r²SCAN predicts that ScMg2In (Amm2) has a bare Drude plasma energy of 4.05 eV, a lowest principal unscreened plasma frequency of 3.64 eV, a lowest plasmon energy of 12.03 eV, a quasi-static Q_LSPR (−ε1/ε2) at 633 nm of 0.32, an αs (opaque sample) of 38 % and a visible light transmittance of a 10 nm film of 25 %.

r²SCAN+rVV10 predicts that AuSb (Cmcm, orthorhombic) has a CIELAB lightness L* of 85, a CIE 1976 a* coordinate of 1, a b* value of 1 and a CIELAB chroma C* of 2.

r²SCAN gives Ti2Mn (Cmcm, orthorhombic) a cell volume per atom of 15 Å3/atom.

r²SCAN+rVV10 predicts that TcC5O5Br (Pnma, orthorhombic) has a Br NQCC (absolute value) of 291 MHz and a highest NQR transition frequency for Br of 146 MHz.